Computed values

According to PET-OMat-S (machine-learned potential), ordered In0.5Al1.5NP (P3m1) has an elastic stiffness c44 of 41.71 GPa, a polycrystalline Poisson's ratio ν (Hill average) of 0.294, an empirically estimated Vickers hardness of 6.876 GPa, a longitudinal sound speed in the polycrystalline material of 6.557 km/s, an isotropic aggregate VS of 3.541 km/s and a Debye characteristic temperature from elastic data of 463.8 K.
According to SevenNet-0 (machine-learned potential), Al4B2As5Sb (P3m1) (on the lattice of Ga4B2As5Sb) has an elastic stiffness c44 of 21.88 GPa, a polycrystalline Poisson's ratio ν (Hill average) of 0.328, a longitudinal sound speed in the polycrystalline material of 5.022 km/s, an isotropic aggregate VS of 2.539 km/s and a Debye characteristic temperature from elastic data of 308.8 K.